Calculated properties

Calculations on the AgAsSe2 (21-34) surface (R-3m) with r2SCAN (remark: perhaps lowered by a distortion) yield a surface energy of 0.20 J/m2.